DD-r²SCAN run on monoclinic HfO2, (V_O–La_Hf) defect complex, on the O site with 3 Hf neighbours at a mean 2.08 Å, net spin 1 μB at charge 0 and 0 μB at charge -1 finished: mass-weighted lattice relaxation ΔQ between the 0 and -1 charge states = 2.83 amu^½ Å, maximum atomic displacement between charge states 0 and -1 = 0.16 Å